Calculated properties

[r2SCAN ΔSCF on r2SCAN+rVV10 geometries] AlN(0001) with 3/4 ML of F (1 ML = one per top-layer Al atom), surface Al atom (bonded to F and 3 N; 1.7 Å below the adsorbate-free surface's top heavy atom) beside reacted SiMe3Cl (split into C3H9Si (on F) and Cl (on Al)), coverage = 1.00/nm2 (remark: its lab check passed, but had no case like this; the slab has an unscreened polarization field; other products may be lower): Al 2p3/2 XPS shift due to final-state effects, measured from the substrate's own peak = 0.42 eV